DFT results

Task: estimate the DFT (r2SCAN) result for the (001) surface of BaRu$_{2}$Ga$_{2}$B (space group P4/mmm, No. 123) (remark: on (001), O next to Ba, H to Ba and Ga).
Answer: barrier to splitting adsorbed H2O in r2SCAN 0.54 eV and transition-state energy for splitting H2O in r2SCAN -0.178 eV

Task: estimate the r2SCAN+rVV10 result for InGaAsP (space group Pmm2, No. 25).
Answer: bulk modulus 72 GPa

Q: What does the study of a defect (r2SCAN, against HSE06's band edges) give for a H$_\text{i}$ center in Ag$_{2}$TeS$_{3}$ (space group Cc, No. 9)?
A: The defect's formation energy in mid-gap, under the growth that favours it is 1.20 eV.

Q: What does DFT (r2SCAN) give for ZnInAlO$_{4}$ (space group R3m, No. 160)?
A: The volume is 11.2 Å³ per atom.

Task: estimate the PBE0, of the electrons alone, at long wavelengths result for Mg8Sc15AlO32 (space group R-3m).
Answer: refractive index 1.856 and birefringence 0.011

Task: estimate the the study of doping limits (r2SCAN+rVV10, against HSE06's band edges) result for Mg$_{3}$ZnTe$_{4}$ (space group P$\bar{4}$3m, No. 215).
Answer: n-type doping limit below the conduction-band bottom 0.28 eV

Task: estimate the r2SCAN+rVV10 result for Cd2GaBi5 (space group Cm).
Answer: volume 29.3 Å³ per atom

Q: What does DFT (PBEsol) give for the (310) surface of CaLa4N4 (space group I4/m)?
A: The work function is 2.32 eV.

Q: What does hybrid DFT (HSE06) give for quadruple perovskite SrCu$_{3}$Sn$_{4}$O$_{12}$?
A: The volume is 11.3 Å³ per atom.

Task: estimate the derived from HSE06, and from the study of self-trapping (r2SCAN, with the carrier's self-interaction removed), with any spin-orbit correction result for MgZrO$_{3}$ (space group R$\bar{3}$, No. 148).
Answer: theoretical band gap, with any spin-orbit shift, less the depth of the self-trapped electron's level 4.24 eV

Task: estimate the DFT (r2SCAN) result for the (102) surface of Sc$_{3}$CoGe$_{2}$ (space group Pnma, No. 62).
Answer: surface energy 1.42 J/m²

Task: estimate the evGW0 from r2SCAN result for Ag$_{2}$CdSiSeS$_{3}$ (space group Cm, No. 8).
Answer: least direct gap by evGW0 2.29 eV